[DFT (r2SCAN)] Ba2Au3GaGe4 in P-4m2, tetragonal: average volume per atom = 22.7 Å³ per atom
[DFT (r2SCAN)] Sc4Cr2Ga3C3 in C2/c: max. atomic-sphere spin moment ms = 1.25 μB, energy difference E_non-AM − EAM between the most stable non-altermagnetic and altermagnetic orders = -3.4 meV per magnetic atom
[DFT (r2SCAN)] L10 iron platinum: plasma energy ħω_p = 6.93 eV, root-mean-square Fermi velocity = 6.39 ×10⁵ m/s, λ × ρ0 = 7.81 ×10⁻¹⁶ Ω m², minimum unscreened plasma frequency = 6.76 eV, largest principal plasma frequency = 7.02 eV, product of bulk resistivity and mean free path (ρ0λ) along the optimal axis = 7.10 ×10⁻¹⁶ Ω m²
[r²SCAN+rVV10] TlF5 in Cm, monoclinic: theoretical energy band gap = 3.08 eV
[DFT (r2SCAN)] Ca3Cu2In7 in R-3m, rhombohedral: mean net atomic charge of Ca from Bader analysis = 1.35 e, mean net atomic charge of Cu from Bader analysis = -0.42 e, mean net atomic charge of In from Bader analysis = -0.46 e
[r²SCAN+rVV10] indium(III) telluride in Imm2, orthorhombic: occupied Te 5p band centre relative to the VBM = -2.70 eV
[DFT (r2SCAN)] Ir3Ge7-type molybdenum antimonide: mean Bader basin volume V_Bader of Mo = 16.7 Å3, mean Bader basin volume V_Bader of Sb = 24.7 Å3
[DFT (r2SCAN)] Bi4Au3O12 in Im-3, cubic: bismuth 6s density of states at the Fermi energy per eV per bismuth atom = 0.13, bismuth 6p density of states at the Fermi energy per eV per bismuth atom = 0.034, gold 5d density of states at the Fermi energy per eV per gold atom = 0.10, oxygen 2p density of states at the Fermi energy per eV per oxygen atom = 0.14
[DFT (r2SCAN)] Ba2Ag3Zn4Al in P-4m2, tetragonal: principal EFG component Vzz at the Ba site = -1.02 ×10²¹ V/m², EFG asymmetry parameter η at the Ba site = 0.26, magnitude of e²qQ/h at the Ba site = 5.83 MHz, highest Ba NQR frequency = 2.95 MHz, principal EFG component Vzz at the Al site = -1.09 ×10²¹ V/m², EFG asymmetry parameter η at the Al site = 0.00
[DFT (r2SCAN)] ZrCoAl in Pnma, orthorhombic: magnitude of e²qQ/h at the Co site = 51.3 MHz, highest Co NQR frequency = 9.89 MHz, principal EFG component Vzz at the Al site = -1.48 ×10²¹ V/m², EFG asymmetry parameter η at the Al site = 0.71, magnitude of e²qQ/h at the Al site = 5.24 MHz, highest Al NQR frequency = 1.46 MHz
[DFT (r2SCAN)] Sc3Zr5 in Cmmm, orthorhombic: unscreened intraband plasma energy = 3.37 eV, unscreened plasma energy (minimum over polarisation directions) = 3.21 eV, lowest bulk plasmon energy = 7.30 eV, −ε1/ε2 at 633 nm = 0.35, total solar absorptance of an opaque surface = 38 %, visible light transmission (VLT) through a 10 nm film = 29 %
[DFT (r2SCAN)] YNi2Al in P63/mmc, hexagonal: reflectivity (450 nm) = 51 %, reflectivity (550 nm) = 57 %, reflectivity (633 nm) = 53 %, reflectivity (650 nm) = 53 %